Computed values

* gas-phase dissociation Rh(NMe2)3 → Rh(NMe2)2 + NMe2: B2GP-PLYP-D3(BJ)//ωB97X-D3(BJ) (remark: not checked against measurements) bond strength (BDE, 0 K) 2.74 eV
* a-SiO₂ with a surface OH coverage of 4.1 per nm², reaction O-H* + MoO2Cl2 → O-MoO2Cl* + HCl at a full inhibitor layer of aniline (bound by aniline + OH* → C6H6N* + H2O; 3.4 per nm²), less one molecule per cell,, 1.45 nm² cell, gas at 10 Pa: transition-state theory on rev-vdW-DF2//r²SCAN+rVV10 (remark: not checked against measurements; one patch of a glass that a learned potential made; the slab has a lower form; with estimated vibrations) Arrhenius parameter E_a for the rate constant from the adsorbed state at 400 °C 0.94 eV, log10(k/s⁻¹) from the adsorbed state at 400 °C 6.2, lg(k_rev/s⁻¹), T = 400 °C 10.1, log10 of the reaction probability at 400 °C -7.9
* amorphous SiCN:H with a hydrogen content of 39 at.% (simulation cell Si₃₆N₂₂C₂₈H₅₄), reaction Si-C + H2O → Si-OH + H-C of one molecule with one Si-C bond, at one 1.85 Å bond picked as typical, with the attacked Si bonded to 1 H, 1 N and 2 C, and the leaving C to 1 H and 3 Si at angles of 106°, 110° and 116° to the bond, with the molecule beside it, before it reacts: r²SCAN+rVV10 (remark: the glass is a bond-switching model) interatomic distance from the attacked Si center to the leaving-group C 1.85 angstrom, r(Si_attacked–O_molecule) 3.81 angstrom, distance d(O–H) between the molecule's O and the H being transferred 0.97 angstrom, d(C_leaving–H_transferred) 5.51 angstrom
* CuAl₂ [I4/mcm, #140], Re_Al: LAK + defect scattering theory (remark: not checked against measurements) isotropic average of the dilute-limit defect resistivity per at.% 20.4 μΩ cm per at.%
* Ti(CH3CH(CH3)O)4 adsorbed on N/Ti-terminated TiN(100): r²SCAN+rVV10//rev-vdW-DF2 (remark: the same calculation in rev-vdW-DF2 missed its lab check) binding energy to the surface (negative if bound) -4.61 eV, E_form using solid Ti and CH₄, H₂O and H₂ gases as references 0.47 eV
* wurtzite CoO(0001) with 5.7 bridging OH per nm² (a model of cobalt's native oxide), reaction O-H* + Hf(OiPr)4 → O-Hf(OiPr)3* + iPrOH (Hf(OiPr)4 = tetraisopropoxohafnium), 1.40 nm² cell: HSE06-D3(BJ)//r²SCAN+rVV10 (remark: not checked against measurements) reaction energy with the products still adsorbed, referenced to the separated reactants -2.41 eV, E(separated products) − E(separated reactants) -1.92 eV, product desorption energy 0.49 eV
* anatase TiO₂, Fe_Ti, charge +1, spin 3/2, about D2d symmetry, nucleus: Ti with 6 O at 1.91 to 2.01 Å, 3.8 Å from the atom with the most spin, mean of 4 alike: r²SCAN on HSE06 geometries (remark: a lower, rearranged state exists) atomic spin population (Voronoi partitioning) 0.004 electrons
* cubic SiC (3C, F-43m) with 3.12% of the carbon atoms replaced by tin (1.5×10²¹ cm⁻³), periodic array of neutral dopants, at the undoped r2SCAN lattice, no spin-orbit coupling: r²SCAN (remark: not checked against measurements; the valence band edge is ill-defined) doping-induced shift of the lowest sublevel of the split valence band edge -0.330 eV, lowest-sublevel spectral weight of the split valence band edge E_v 70 %, doping shift ΔE_v of the second-lowest-energy component of the split VB edge 1.028 eV, spectral weight (SW) of the second lowest of the levels split from the top of the valence band 26 %
* HfN [Fm3̄m, #225], Pt diffusion via vacancies, on Hf's site, paired with a vacancy of Hf: optB86b-vdW on r²SCAN geometries (remark: not checked against measurements) E_b(solute–vacancy), with E_b > 0 for attraction 0.63 eV
* clean Mo(110) surface, surface Mo atom (bonded to 10 Mo, and to O of the adsorbate; 0.2 Å above the adsorbate-free surface's top heavy atom; one of 2 alike) beside intact adsorbed Mo(CO)6, coverage 0.89 per nm²: r²SCAN+rVV10 (remark: partly dissociated, with a bond stretched by over 18%) min. Mo-Mo bond distance 2.61 angstrom, longest Mo–Mo bond 3.19 angstrom, Mo(surface)-O(adsorbate) bond distance 2.35 angstrom
* gas-phase reaction CuCl(py) → CuCl + pyridine, py: pyridine: a collision-limit estimate on ωB97M-V//PBE0-D3(BJ) (remark: not checked against measurements; unsure, as CCSD(T) disagrees) upper-bound log10 k(p→∞) at 200 °C, with k in s⁻¹ -1.7, upper-bound log10 k(p→∞) at 300 °C, with k in s⁻¹ 1.7, upper-bound log10 k(p→∞) at 400 °C, with k in s⁻¹ 4.1
* 180° DW on (010) in o-Hf₀.₆₂₅Zr₀.₃₇₅O₂ (Pca21), with the tetragonal pattern kept and the polar layers in register, one random arrangement of 216 sites: r²SCAN on r²SCAN+rVV10 geometries (remark: not checked against measurements) domain wall formation energy per unit area 354 mJ/m², mean barrier for the wall to move one step, held flat (with oxygen staying in its cation tetrahedron) 52 mJ/m²
* ZnEt2 adsorbed on amorphous Si3N4 with 4.3 NH2 and 4.3 NH per nm², coverage 0.43 per nm², intact: ωB97M-V//r²SCAN+rVV10 (remark: not checked against measurements; one small patch, and a learned potential made the glass; the surface is metastable, as it has a lower form) ΔE_ads (negative means binding) -1.08 eV
* adsorbed Al(Me-amd)Cl₂ on IrAl(110) with Al/Ir termination, Me-amd: N,N'-dimethylacetamidinate: detailed balance with unit sticking on rev-vdW-DF2 (remark: this method missed its lab check on binding energies) log₁₀ of the desorption rate coefficient in s⁻¹ at 200 °C -0.7, log₁₀ of the desorption rate coefficient in s⁻¹ at 300 °C 3.1, log₁₀ of the desorption rate coefficient in s⁻¹ at 400 °C 5.7
* an antiparallel bilayer of HfSe2 with its upper layer shifted 5/12 of the cell's long diagonal from AbC CbA stacking, under a vertical pressure of 2 GPa, sites lettered from the bottom, anions in capitals, AbC AcB is at 1/3: r²SCAN+rVV10 (remark: not checked against measurements) enthalpy difference ΔH with respect to the AbC AcB stacking order 14.15 meV per unit cell, vertical distance between the nearest atomic planes of adjacent layers 2.999 angstrom, change in electrostatic potential from the bottom vacuum to the top vacuum 54.0 mV
* amorphous oxide with a metal composition of In:Ga:Zn = 2:2:1, O atom (bonded to 2 In and 1 Ga at 1.83 to 2.15 Å), defect-free, quenched sample 4: LAK on r²SCAN geometries (remark: such values missed their lab check; a learned potential made the glass) oxygen-17 quadrupolar coupling C_Q -4.35 MHz
* Si(100)-(2×1), with one H on each dimer atom, etch step (*Si)2SiF2 + HF(g) + NH3(g) → (*Si)SiF3 + *SiH + NH3(g) (HF breaking the Si-Si back bond, with NH3 as the proton's relay; once the site has reacted with 1 HF), 1.18 nm² cell: transition-state theory on rev-vdW-DF2//r²SCAN+rVV10 (remark: r2SCAN+rVV10 missed its lab check on barriers) log10 k (k in s⁻¹) at 25 °C, starting from the adsorbed state 2.1, log10 k (k in s⁻¹) at 250 °C, starting from the adsorbed state 6.2, log10 k (k in s⁻¹) at 600 °C, starting from the adsorbed state 8.5
* gaseous SiF2BrI, name: bromodifluoroiodosilane: ωB97X-D3(BJ) zero-point vibrational energy (ZPVE) 0.236 eV, harmonic wavenumber of the lowest-frequency vibration 100 1/cm, largest harmonic wavenumber 975 1/cm
* the gas-phase dissociative ionization e⁻ + RhH(PF3) → Rh(PF3)⁺ + H + 2 e⁻: B2GP-PLYP-D3(BJ)//ωB97X-D3(BJ) (remark: not checked against measurements) thermodynamic threshold (T = 0 K) 10.66 eV
* clean C54-TiSi₂(001), F atom (in F4W; bonded to W, and to Ti of the surface; one of 2 alike) of reacted WF6 (split into F4W (on Si and Ti), F (on Si and Ti) and F (on Ti)), coverage 0.64 per nm²: r²SCAN ΔSCF on r²SCAN+rVV10 geometries (remark: its lab check passed, but had no case like this; the thin slab distorts; the surface is metastable, as it has a lower form; other products may be lower) F 1s core-level binding energy relative to E_F (calibrated against one experimental peak) 685.32 eV
* vacuum-separated HfO₂ (001) slab containing 5 cation planes and constructed from the nonpolar orthorhombic structure (space group Pbcn), indexed on a 4.9 × 5.7 × 5.2 Å cell, bare: r²SCAN+rVV10 (remark: not checked against measurements) interlayer separation Δz between cation planes 1 and 2 (plane 1 at the surface, two-face average) 2.568 angstrom, interlayer separation Δz between cation planes 2 and 3 (plane 1 at the surface, two-face average) 2.616 angstrom
* Ge-doped layered hexagonal Al₀.₆₇Sc₀.₃₃N with charge-compensating cation vacancies (Ge on 6.25%, vacancies on 2.08% of cation sites), layers held flat, stress-free, one quasi-random Al28Sc16Ge3N48 cell: r²SCAN (remark: not checked against measurements) energy relative to the wurtzite-type (B4) structure 110.5 meV per formula unit
* amorphous InGaZnO4, Zn atom (bonded to 4 O; 1.63 Å from the defect) at an O vacancy (charge +2; the missing O was bonded to 2 Ga and 1 Zn; nearest metals Zn at 1.6 Å, Ga at 2.3 Å, Ga at 2.3 Å, Ga at 2.6 Å and Ga at 3.2 Å): r²SCAN (remark: not checked against measurements; a learned potential made the glass; without the cell's charged background, about 0.2 eV higher per unit of positive charge; with the core hole its sign may differ) Zn 1s XPS binding energy shift (initial-state approximation) referenced to the mean of all Zn sites in the defect-free film 0.73 eV, initial-state ΔBE(Zn 1s) vs. the same atom without the defect 0.47 eV
* isolated neutral Sc–Kr atom pair, lowest electronic state found, relative to the separate atoms: scalar-relativistic Hartree-Fock (remark: not checked against measurements) two-body interaction energy at 3.25 Å separation 0.356 eV, two-body interaction energy at 3.5 Å separation 0.240 eV